| compound | system | method | remark | result |
|---|---|---|---|---|
| exchange reaction SiCl₄(g) + AlI₃(g) → SiCl₃I(g) + AlClI₂(g) | - | CCSD(T)//ωB97X-D3(BJ) | not checked against measurements; its basis overbinds saddles with such heavy atoms, so the barrier is probably too low | activation enthalpy ΔH‡ at 298 K for the singlet pathway from isolated reactants 78.6 kJ mol⁻¹ |
| gas-phase reaction AlH(N(CH3)2)2 → AlH2(N(CH3)2) + CH3NCH2 | - | r2SCAN+rVV10//PBE0-D3(BJ) | the same calculation in ωB97M-V missed its lab check on main-group barriers; the saddle lies below the separated products | activation enthalpy ΔH‡ at 298 K, one step 161.4 kJ mol⁻¹ |
| gas-phase reaction Zr(tBu)Cl3 → ZrHCl3 + Me2C=CH2 | - | CCSD(T)//PBE0-D3(BJ) | not checked against measurements | ΔH‡_298K for a single step 121.7 kJ mol⁻¹ |
| gas-phase reaction Al(CH3)3 + Si(OH)(CH3)(OSiH3)2 → Al(OSi(CH3)(OSiH3)2)(CH3)2 + CH4 | second reactant: a molecular model of a silanol beside a methyl; surface modeled: a low-k organosilicate | PBE0-D3(BJ)//ωB97X-D3(BJ) | not checked against measurements | activation enthalpy ΔH‡ at 298 K for the singlet pathway from isolated reactants -41.0 kJ mol⁻¹ |